V [Im-3m], fluorine diffusing interstitially
functional: RPBE on rescaled r²SCAN geometries
remark: not checked against measurements; run without spin, though r2SCAN would give the crystal moments
migration energy for three-dimensional diffusion excluding zero-point energy: 0.54 eV
ZPE-corrected 3D migration barrier (ZPE from r2SCAN): 0.53 eV

reaction Ru(dmpd)2* + O* → Ru(CH3C(CH2)CHC(CH2)CH2)(dmpd)* + OH* on Ru(10-15) precovered with 5.9 O per nm², 1.69 nm² cell, dmpd: 2,4-dimethylpentadienyl
functional: rev-vdW-DF2
remark: the layer rearranges into a higher form than its reference, and a lower one may exist; the search may have missed a lower arrangement of the layer
length of the breaking C-H bond in the transition state: 1.39 angstrom
d_TS(H-O), forming bond: 1.19 angstrom
imaginary frequency of the transition state (magnitude, rigid slab): 1264 cm^-1
transition-state net Bader charge of the adsorbate: -0.79 e
ΔZPE‡ (forward): -0.11 eV

Ge, F_i–Ga_Ge center, at the measured lattice, charge 0, C1 but nearly Cs symmetry, local vibrational mode: the 2nd highest of 2
functional: hybrid DFT (HSE06)
ω_harm (64-site cell, 1 k-point): 312 cm^-1

freestanding (101)-oriented tetragonal Hf0.5Zr0.5O2 (P42/nmc) thin film with a thickness of 6 cation layers, indexed on a 3.6 × 3.6 × 5.2 Å cell, Hf and Zr in alternate planes, with 2 H2O taken up on each face, doped with 1 Ge for Hf per 45 Å² cell, dopants in the outermost cation layer at the face with the higher vacuum level before doping
functional: r²SCAN+rVV10
remark: not checked against measurements; sensitive to the arrangement of H; the k-mesh can miss a band edge
ionization potential, face with the higher vacuum level before doping: 6.79 eV
ionisation potential at the surface with the lower vacuum level before doping: 6.65 eV
EA on the side with the higher vacuum level before dopant incorporation: 2.22 eV
EA, face with the lower undoped vacuum level: 2.09 eV
calculated VBM–CBM gap (counting any surface states): 4.56 eV

H_i defect in amorphous In-Ti oxide, cation ratio In:Ti = 5:1, charge -1, with H bonded to In at 1.84 Å, In at 1.88 Å, and 2.60 Å from the nearest O
functional: DFT (r2SCAN)
remark: a learned potential made the glass; this method's wavenumbers just missed their lab check
ω_max of H (harmonic): 1779 cm^-1
Bader charge of H: -0.45 e

GaSb, H_i–Ga_Sb center, charge -1, Cs but nearly C3v symmetry, local vibrational mode: the 3rd highest of 5, a bend or wag of H across its bonds to Ga and Ga
functional: DFT (r2SCAN)
remark: less sure, as it changed much with one k-point
ω_harm: 286 cm^-1

hydroxylated m-HfO2(-111) with terminal and bridging OH coverages of 2.3 and 2.3 nm⁻², O atom (in C8H19HfO3; bonded to H and Hf, and to Hf of the surface) of the adsorbed product of the step O-Hf(OtBu)3* + H2O → O-Hf(OH)(OtBu)2* + tBuOH (earlier: Hf(OtBu)4 binds at O-H and loses OtBu as tBuOH), coverage 0.76 per nm²
functional: r²SCAN ΔSCF on r²SCAN+rVV10 geometries
remark: its lab check passed, but had no case like this; the product may have lower forms
O 1s binding energy (referenced to the vacuum level of the adsorbate-free surface, calibrated to one measured line): 537.37 eV
O 1s CLS relative to the substrate component: 2.16 eV
O 1s CLS in the initial-state approximation, relative to the substrate peak: 1.01 eV
final-state term of ΔE_B(O 1s) relative to the substrate peak: 1.15 eV

reaction IrCp(CO)2* → IrCp(CO)* + CO* on Ir(211) precovered with 7.7 NH per nm², 1.82 nm² cell
functional: harmonic transition-state theory on r²SCAN+rVV10//rev-vdW-DF2
remark: the same calculation in rev-vdW-DF2 missed its lab check on clean surfaces' barriers; may be too fast, as any rise to the separated fragments isn't counted
log10 k_fwd (s⁻¹) at 200 °C: 10.4
log10 k_fwd (s⁻¹) at 300 °C: 10.8
log10 k_fwd (s⁻¹) at 400 °C: 11.2
log10 of the reactive sticking coefficient at 300 °C, neglecting site blocking by the layer: 0.0